Simulation summary

We ran PBE on a 2D slab of MoSe2 (molybdenum diselenide) (with +0.5% equibiaxial strain applied in the sheet plane) and found that its electron affinity is 3.7 eV.